{"compound": "amorphous Ga-Zn-O with Ga:Zn = 2:1", "system": "O atom (neighbours Ga at 1.90 Å (which has 4 O), Ga at 1.90 Å (4 O), Ga at 1.95 Å (4 O); 2.37 Å from the defect) at an O vacancy (charge +2; the missing O was bonded to 2 Ga and 2 Zn; nearest metals Ga at 2.2 Å, Zn at 2.4 Å, Ga at 2.4 Å, Zn at 2.7 Å and Zn at 2.8 Å)", "method": "r2SCAN with a full core hole", "remark": "such values missed their lab check; a learned potential made the glass", "shift in the O K-edge absorption threshold with respect to the same atom without the defect [eV]": 0.01, "O K-edge XANES centroid shift (same atom, with defect minus without) [eV]": 0.02}